DFT results

At the r²SCAN+rVV10 level, NaSiO(OH)3 (space group R-3) shows a lowest zone-center optical phonon frequency of 125 1/cm and a highest Γ-point phonon frequency including LO–TO splitting of 3084 1/cm.
At the r²SCAN+U level, monoclinic GaMoO3 (space group C2/c, no. 15) shows a lowest zone-center optical phonon frequency of 96 1/cm.